a-InGaZnO4 (cooling rate 270 K/ps), Zn atom (bonded to 4 O; 3.86 Å from the defect) at an O vacancy (charge 0; the missing O was bonded to 2 In and 1 Ga; nearest metals In at 1.0 Å, In at 2.2 Å, Ga at 2.9 Å, Ga at 3.4 Å and Zn at 3.7 Å) | LAK on r²SCAN geometries (remark: such values missed their lab check; a learned potential made the glass; the structure isn't a minimum in HSE06) | ⁶⁷Zn quadrupole coupling C_Q (eQV_zz/h) -22.9 MHz